DFT results

Compound & Space group & Method & Result \\
\hline
LaYFe₁₀ & Pmmm & r2SCAN & lanthanum electric field gradient (Vzz) 14.7 ×10²¹ V/m²; EFG asymmetry (La) 0.01; La quadrupolar coupling magnitude 73.0 MHz; highest La NQR frequency 15.6 MHz; yttrium electric field gradient (Vzz) 7.33 ×10²¹ V/m²; EFG asymmetry (Y) 0.11 \\
Rb3Ac3ZrO8 & R-3m & r²SCAN shifted to the HSE06 gap & refractive index extrapolated to infinite wavelength 1.82; optical permittivity ε_opt 3.31; refractive index n (λ = 589 nm) 1.85; long-wavelength birefringence 0.099; double refraction for 589 nm light 0.109; Abbe number Vd 34 \\